Calculated properties

At the PBEsol on HSE06 geometries level, a Si-on-C antisite defect adjacent to interstitial O in 4H-SiC [P63mc] (4H polytype, charge -1, spin 1/2, on the hexagonal site of C, about Cs symmetry, nucleus: Si with 3 C at 1.86 to 1.89 Å and 1 Si at 2.22 Å, 2.22 Å from the atom with the most spin) (remark: this charge is never the stable one) shows a Voronoi atomic spin population ρ of 0.168 electrons.
At the r²SCAN on HSE06 geometries level, an Y-for-Hf substitution adjacent to an Y-for-Hf substitution in o-HfO2 [Pca21] (charge -1, spin 1/2, about C1 symmetry, nucleus: Hf with 7 O at 2.03 to 2.28 Å, 4.51 Å from the atom with the most spin) (remark: this charge is never the stable one; the electron may be partly the host's own) shows a Voronoi atomic spin population ρ of 0.000 electrons.